[r2SCAN+rVV10] SnCaBa2Se4 (P2/m): nearest-neighbour Ca–Se distance = 3.03 Å, nearest-neighbour Sn–Se distance = 3.07 Å, nearest-neighbour Ba–Se distance = 3.23 Å